DFT results

According to DFT-PBEsol, a (11-20)-oriented surface of YScCSe (space group P63mc) (film thickness 7.2 Å) has an EA of 2.90 eV.
At the WC level, Fe3CoSn4 (space group Im-3m) (remark: not the ground state) shows an electronic density of states near the Fermi level (within about 0.4 eV) of 0.899 states/eV per atom, a spin polarization near the Fermi level of 11.48 %, a maximum local spin moment of 0.536 μB, a magnetocrystalline anisotropy energy (positive for an easy axis) of 0.000 meV per atom, a volumetric magnetocrystalline anisotropy K_mc (positive for easy axis, negative for easy plane) of 0.000 MJ/m³ and a m_L (most magnetic element) of 0.016 μB.
According to DFT-r2SCAN, a neutral manganese vacancy defect in MnNi5P (space group P4/mmm) (supercell size: 28 atoms, reference: pure elements) has an E_form of 3.09 eV.
According to optB86b-vdW, tellurium substituting for sulfur (site 4 of 4) in W2SnS4Se2 (space group P1) (substitution level 1/16) (remark: doubtful: it includes the strain energy of another functional's geometry) has a substitutional energy of 0.94 eV.
According to DFT-r2SCAN, a neutral gallium-on-magnesium antisite in MgZrGa6 (space group P4/mmm) (supercell size: 32 atoms, reference: pure elements) has an E_form of 0.91 eV.
According to DFT (LDA), GaAlBAs3 (space group Cm) (remark: doubtful: it includes the strain energy of another functional's geometry) has a ΔH_f of -0.15 eV per atom.
According to DFT-HSE06, a (010)-oriented surface of Sc2S2Te (space group Immm) (film thickness 7.6 Å) has a calculated electronic band gap of 2.01 eV.
At the DFT-r2SCAN level, Sn substituting for Ir in FeIr3 (space group Pm-3m) (1 in 24) shows a substitutional energy of 0.33 eV.
At the DFT-HSE06 level, a (100)-oriented surface of HfTi4MoN6 (space group C2/m) (film thickness 4.5 Å) (remark: doubtful: it includes the strain energy of another functional's geometry) shows a surface energy γ of 2.81 J m-2.
According to DFT-HSE06, a (110)-oriented surface of MgPtAs (space group F-43m) (film thickness 10.7 Å) has an electronic density of states near the Fermi level (within about 0.2 eV) of 0.283 states/eV per atom.
At the MACE-MPA-0 (machine-learned potential) level, PdPt3Te7Se (space group P1) shows an atomic volume of 24.5 Å³ per atom.
According to DFT-r2SCAN, Mn substituting for Fe (next to 4 Co, 4 Fe and 4 Ni) in Fe5CoPd2Ni2 (space group P4/mmm) (10% Mn) has an electronic density of states near the Fermi level (within about 0.4 eV) of 0.659 states/eV per atom, a spin polarization near the Fermi level of -61.17 %, a total magnetic moment per cell of 39.42 μB and a maximum local spin moment of 3.538 μB.
According to HISS, NbCuTe2 (space group P21/m) has an electronic density of states near the Fermi level (within about 0.2 eV) of 0.218 states/eV per atom.
At the HLE17 level, sulfur substituting for chlorine (site 2 of 3) in YBiCl6 (space group C2) (substitution level 1/24) shows a total magnetic moment per cell of 0.999 μB and a maximum local spin moment of 0.600 μB.
According to DFT-PBEsol, a neutral platinum vacancy defect (site 2 of 3) in La2Pt4AlGe3 (space group P-4m2) (calculated in a cell of 30 atoms) has an electronic density of states near the Fermi level (within about 0.4 eV) of 0.556 states/eV per atom.
At the DFT-HSE06 level, a neutral lanthanum-on-indium antisite in LaPd9In2 (space group P4/mmm) (calculated in a cell of 24 atoms) shows an electronic density of states near the Fermi level (within about 0.4 eV) of 0.244 states/eV per atom.
According to PET-OMAD-S (machine-learned potential), a neutral sulfur vacancy defect (3-fold site) in AuSbS2 (space group P-1) (supercell size: 32 atoms, reference: pure elements) has an E_form of 1.65 eV.
According to DFT-r2SCAN, a neutral aluminum vacancy defect (site 3 of 4) in InGa2Al5N8 (space group Pmm2) (supercell size: 32 atoms, reference: pure elements) has an E_form of 7.30 eV.
According to vdW-DF3-opt2, TiP2O6F2 (space group P-3) has an atomic volume of 13.0 Å³ per atom.
At the DFT-r2SCAN level, a neutral platinum-on-indium antisite in WPt9In2 (space group P4/mmm) (calculated in a cell of 24 atoms) shows a mean outward relaxation of the nearest neighbours around the defect of -0.013 Å and a largest displacement magnitude among host-lattice atoms of 0.057 Å.
At the r2SCAN+SOC level, platinum substituting for gold (site 1 of 4) in Au4CuInSn6 (space group R3) (substitution level 1/8) shows an electronic density of states near the Fermi level (within about 0.4 eV) of 0.366 states/eV per atom.
According to r2SCAN+D3(BJ), a sheet of SnS2 (space group R-3m) (3 layers) has an electron band mass of 0.41 m_e.
At the DFT-PBEsol level, Cr2Pd4AgAu (space group I4/mmm) shows a bulk modulus B_0 of 173 GPa.
At the DFT-HSE06 level, a neutral oxygen vacancy defect (site 3 of 3) in Gd2Si2O7 (space group C2/m) (supercell size: 33 atoms, reference: pure elements) (remark: doubtful: it includes the strain energy of another functional's geometry) shows an E_form of 6.20 eV.